Simulation summary

amorphous SiO2 with 4.1 OH/nm², reaction O-H* + Ru(EtCp)2 → O-Ru(EtCp)* + EtCpH (Ru(EtCp)2 = bis(ethylcyclopentadienyl)ruthenium) at a full inhibitor layer of acetylacetone (enol) (bound by Hacac → C5H7O2* + H*; 0.7 per nm²), 1.45 nm² supercell, gas pressure 10 Pa | transition-state theory on HSE06-D3(BJ)//r²SCAN+rVV10 (remark: not checked against measurements; one patch of a glass that a learned potential made; the slab has a lower form; with estimated vibrations) | log10 of the rate constant of desorption of the gaseous product in s⁻¹ (250 °C) 2.7 | log10 of the reaction probability per collision (250 °C) -18.2
aminated (001) surface of monoclinic HfO2 with bridging NH2 and OH densities of 3.8 and 3.8 nm⁻², respectively, reaction C6H6N* + H* → aniline at a full inhibitor layer of aniline (bound by aniline + NH2* → C6H6N* + NH3; 3.8 per nm²), 1.06 nm² periodic slab model | transition-state theory on r²SCAN+rVV10 (remark: this method missed its lab check on layers' densities and losses; the slab has a lower form) | log10 of the rate constant of desorption of the gaseous product in s⁻¹ (250 °C) 2.7